Calculated properties

a mean-field microkinetic model on RPBE//rev-vdW-DF2 (worse than guessing on published processes) run on thermal Ru(chd)(CO)3/O3/H2 ALD process for Ru on Ru(10-15), doses: 10 Pa for 2 s then 100 Pa for 10 s then 100 Pa for 10 s, with 5 s purges, chd: 1,3-cyclohexadiene (remark: this model missed its lab check; every site acts as a step edge in the model; the precursor already loosens a ligand as it lands; the model has no sink for the precursor's carbon, so any that stays limits growth; saturation is unsure, as dense layers rebuild the surface; etching; that may be false, as this functional puts deposition too far uphill; etching may be this functional's error) finished: net Ru atom uptake per ALD cycle at 300 °C = -140 atoms/nm²